Calculated properties

optB88-vdW gives a (110) film of NbRh₂Al (≈8 Å thick, Al → Sn substitution at the outermost Al sites) a work function φ of 4.63 eV.